## amorphous InGaZnO4 with a low mass density of 5.24 g cm⁻³, O atom (bonded to 1 In and 2 Ga at 1.85 to 2.18 Å), quenched sample no. 5, free of defects
r2SCAN with semicore states results
remark: such values missed their lab check; a learned potential made the glass; the sign means little, as η is near 1
quadrupole coupling C_Q of ¹⁷O: 5.14 MHz